Calculated properties

| crystal | space group | theory | net spin moment [μ_B/atom] |
|---|---|---|---|
| barium vanadium nitride (BaVN₂) | Cmce | r2SCAN+rVV10 | 0.00 |